Computed values

Q: What does HSE06 hybrid DFT give for Ga_Si near the SiO₂/Al₀.₂₅Ga₀.₇₅N heterointerface on the polar faces (depth 5.8 Å in a-SiO₂ from interface 2 with the N face (0001̄) of Al₀.₂₅Ga₀.₇₅N, site with 4 O neighbours) (remark: one site in one model; includes a wider rearrangement of the stack; involves a charge at which the stack's own anions bond to each other; not converged with the cell's size; this method missed its lab check)?
A: The thermodynamic charge transition level ε(+2/+1) referenced to the Al₀.₂₅Ga₀.₇₅N valence band maximum is 0.59 eV, the thermodynamic transition level (+2/+1), energy below the conduction band edge of Al₀.₂₅Ga₀.₇₅N is 3.13 eV, the +2/+1 trap level above the valence band edge of amorphous SiO₂ is 1.42 eV and the separation between the amorphous SiO₂ conduction-band edge and the +2/+1 trap level, E_C − E_t is 6.05 eV.